First-principles data

HSE06@PBE run on Al1 Ga1 In4 P6 (space group Pm), -1.5% [100] uniaxial strain finished: theoretical smallest direct gap = 1.544 eV
SCAN run on Ge2 O8 Si1 Sn1 (space group Cmmm), -1% [100] uniaxial strain finished: theoretical smallest direct gap = 2.459 eV